GGA-PBEsol gives F diffusion along the Σ11 (332)[1-10] symmetric tilt grain boundary in bcc W (remark: the same calculation in r2SCAN missed its lab check) a relative energy of substitutional F, referenced to the most stable F state there of 0.89 eV and an interstitial F energy relative to the most stable F site there of 0.00 eV.
r2SCAN meta-GGA predicts that F diffusion along the coincidence interface of Rh(111) with N-terminated wurtzite AlN(000-1) (surface cell ratio 4:3, misorientation 30°, ε1 = -0.1% and ε2 = -0.1% in AlN) (remark: this method missed its lab check; an idealized interface) has a relative energy of substitutional F, referenced to the most stable F state there of 0.29 eV and a substitutional fluorine–rhodium vacancy pair energy relative to the most stable fluorine state there of 0.00 eV.